Simulation summary

[PET-OMat-S (machine-learned potential)] Ba4MgTe5 in I4/mmm: energy of formation = -1.51 eV per atom
[vdW-DF3-opt1] orthorhombic Ti₃Ga₅ in Pmmm: energy of formation = -0.47 eV per atom
[GGA-PBEsol] monoclinic La₃Y₃In₂GaGe₃ in C2: energy of formation = -0.71 eV per atom
[WC] tetragonal SrCuO₂: energy of formation = -1.79 eV per atom
[rev-vdW-DF2] AuGeTe4 in C2/m: energy of formation = -0.03 eV per atom
[r²SCAN+SOC] trigonal Li₃Ag₂HgAt₆ in P31m (remark: doubtful: it includes the strain energy of another functional's geometry): energy of formation = -0.51 eV per atom
[GGA-PBEsol] orthorhombic ordered Sn₀.₁₂₅Si₀.₈₇₅ in Cmm2: energy of formation = 0.16 eV per atom
[r²SCAN+SOC] monoclinic Ca₄PBiBr₂ in P2/m: energy of formation = -1.65 eV per atom
[PET-OMAD-S (machine-learned potential)] AlPS2TeSe in P1, 2 + 2 superlattice: energy of formation = -0.36 eV per atom
[GGA-PBEsol] Rb4AuHCl2 in P2/m: energy of formation = -1.03 eV per atom
[GGA-PBEsol] trigonal MoTa₄NbC₆ in P3m1: energy of formation = -0.55 eV per atom
[MS-PBEl] hexagonal Rh₄CuAl₅ in P6̄m2: energy of formation = -0.70 eV per atom
[PET-OMat-S (machine-learned potential)] T2-MgAl₂C₂ in P3̄m1: energy of formation = -0.11 eV per atom
[optB86b-vdW] orthorhombic W₃Ir₅ in Amm2: energy of formation = -0.32 eV per atom
[LDA] hexagonal LaNiSn in P6₃/mmc: energy of formation = -0.58 eV per atom
[LDA] Mg2PdSi2 in P4/mbm (remark: doubtful: it includes the strain energy of another functional's geometry): energy of formation = -0.40 eV per atom